Ca2Ir4Ga3Sn (P-4m2), neutral gallium self-interstitial, vs. pure elements, 30 atoms/cell by PET-MAD-S 1.6 (machine-learned potential) → E_f 0.57 eV